Calculated properties

At the transition-state theory on rev-vdW-DF2//r2SCAN+rVV10 (no better than guessing on published processes) level, the initial uptake of TiI4 with no inhibitor on bare TiN(100) versus amorphous Si3N4 with 4.3 NH2 and 4.3 NH per nm² (precursor at 10 Pa) (remark: this method missed its lab check on sticking probabilities; first steps on ideal surfaces, not a film's selectivity; one patch of a glass that a learned potential made; the slab has a lower form; this approach missed its lab check on selectivity; uptake on TiN(100) may be too high) shows a log10 of the uptake rate on TiN(100) over that on Si3N4 (250 °C) of 1.5, a log10 of the uptake rate on TiN(100) over that on Si3N4 (400 °C) of 2.6 and a log10 of the uptake rate on TiN(100) over that on Si3N4 (550 °C) of 3.3.